DFT results

According to GGA-PBEsol, Mg2ScSn (P4/mmm, No. 123) (at 4 GPa) has a calculated energy band gap of 0.00 eV.
At the HSE06 level, beta-molybdenum diboride shows a calculated energy band gap of 0.00 eV. In experiments on MoB2 (hexagonal, P6/mmm), the band gap is 0 eV (metallic, no gap).
According to r²SCAN, Hf2N2TiZr (Amm2, No. 38) has a calculated energy band gap of 0.00 eV.
According to HSE06, CaMg3N4Rh4 (I-42m, No. 121) has a calculated energy band gap of 0.00 eV.
At the DSH level, AgI6LaRb2 (P-3m1, No. 164) shows a calculated energy band gap of 4.66 eV.
According to HSE06, AuRbS (P-6m2, No. 187) (on the lattice of RbAgS) has a calculated energy band gap of 0.00 eV.
According to HISS, KNN (KNaNb2O6) (R3m, No. 160) has a calculated energy band gap of 4.40 eV.
At the GW (G₀W₀@HSE06) level, titanium orthosilicate (TiSiO4) (I41/amd, No. 141) shows a calculated energy band gap of 4.95 eV.